At the r2SCAN level, C impurity at an interstitial site in the Σ75 asymmetric GB of fcc Ir, θ = 52.2°, (3 -4 0)/(2 -11 10) (rank 2 among 160 sites, lowest MLIP energy first, solute density 0.9 nm⁻²) shows a shortest C-Ir distance of 1.93 Å, a Bader charge of the C solute of -0.48 e and a Voronoi volume of the C solute of 11.2 Å³.